Calculations on the aluminum recoil atom in Al2O3 (corundum structure, bonded to 6 O, 190-atom cell at 0 K, kicked about 3° off [0001], 46° from pointing at a bonded neighbour, on a line that passes 0.1 Å from the Al atom 2.6 Å ahead) with r2SCAN molecular dynamics yield a maximum PKA displacement at a recoil energy of 39.1 eV of 1.59 angstrom.